First-principles data

## F3Fe2O4P (space group Ima2)
DFT (PBE) results
E_f: -1.94 eV per atom

## Br3KNi (space group Pnma)
r2SCAN+rVV10 results
crystal density: 4.40 g cm⁻³
ΔE vs. competing phases: 53 meV/atom
cohesive energy Ec: 3.21 eV per atom

## CrF3 (space group Im-3)
r2SCAN+U results
crystal density: 2.64 g cm⁻³
ΔE vs. competing phases: 47 meV/atom
observed: CrF3 (R-3c): density 3.8 g/cm³ (288 to 298 K)

## AsCrTe3 (space group P21/m)
r2SCAN+rVV10 results
net spin moment: 0.00 μB per atom

## Co2Pt (space group Cmcm), double counting: fixed, kelvin: 600
PBEsol+DMFT at 600 K with a fixed double counting, paramagnetic results
band gap of the paramagnetic state from DMFT: 0.0 eV
ratio of the DMFT effective mass to the band mass: 2.3
Sommerfeld coefficient γ per formula unit from DMFT: 54.8 mJ/(mol K²)
maximum single-axis long-lived local moment of the paramagnetic phase from DMFT: 1.0 μ_B
maximum root-mean-square z component of the instantaneous local moment in DMFT: 1.71 μ_B

## BaO (space group P4/nmm)
r2SCAN meta-GGA results
crystal density: 6.21 g cm⁻³
ΔE vs. competing phases: 110 meV/atom
cohesive energy Ec: 5.09 eV per atom
observed: BaO (Fm-3m): cohesive energy 241 kcal/mol (298 K); BaO (halite type, Fm-3m): density 6.02 g/cm³

## InLuS2 (space group R-3m)
HSE06 hybrid DFT results
theoretical minimum vertical gap between the valence and conduction bands: 2.60 eV

## C7Nb6Zr2 (space group Fm-3m)
r2SCAN meta-GGA results
E_f: -0.74 eV per atom

## AsBrMn2 (space group P-3m1)
r2SCAN+U+rVV10 results
V/N: 22.6 Å^3/atom

## CrNa2S2 (space group Cmc21)
r2SCAN meta-GGA results
net spin moment: 0.00 μB per atom

## Ba4Bi3KO (space group I4/mcm)
HSE06 hybrid DFT results
theoretical band gap: 1.32 eV

## B3Ir2W (space group P-6m2), non-spin-polarized
r2SCAN meta-GGA results
V/N: 10.9 Å^3/atom